DFT results

CCHCHC(C)C* → CCHCHCC* + C* on O-precovered Ir(211) (3.7 O/nm²), surface cell area 1.09 nm² | harmonic transition-state theory on r2SCAN+rVV10//rev-vdW-DF2 (remark: the same calculation in rev-vdW-DF2 missed its lab check on clean surfaces' barriers; the layer rearranges into a higher form than its reference, and a lower one may exist) | log10 k$_{fwd}$ (s⁻¹) at 200 °C -1.1 | log10 k$_{fwd}$ (s⁻¹) at 300 °C 1.5 | log10 k$_{fwd}$ (s⁻¹) at 400 °C 3.3 | log10 of the reverse rate coefficient in s⁻¹ per surface site at 300 °C, for unit coverages of the reacting species -0.5